DFT-PBEsol gives a N-on-Te substitution (N_Te) in zinc telluride (ZnTe) (space group F4̄3m) (charge state -1) a radial distance R of the 4 nearest Zn atoms from N of 1.98 angstrom and a spring constant along the N–Zn axis for each of the 4 nearest Zn atoms of 6.2 eV/Å².

DFT-r2SCAN predicts that N on Se's site in zinc-blende ZnSe (space group F-43m) (charge -1) has a radial distance R of the 4 nearest Zn atoms from N of 1.96 angstrom and a spring constant along the N–Zn axis for each of the 4 nearest Zn atoms of 7.6 eV/Å².